Calculated properties

Sr2ZrSnO6 (space group I4/m), -1% equibiaxial strain in (110)
functional: DFT (PBEsol)
lattice constant c: 8.161 Å
volumetric mass density: 6.027 g/cm^3
average nearest-neighbour interatomic distance: 2.152 Å
minimum first-shell coordination distance d_min of Sr: 2.581 Å
first-shell Sr bond distance (max.): 2.850 Å
ε⊥ (normal to the (110) plane): 0.609 %

Y2PTe2Se (space group P-3m1)
functional: MACE-MPA-0 (machine-learned potential)
V/N: 26 Å3/atom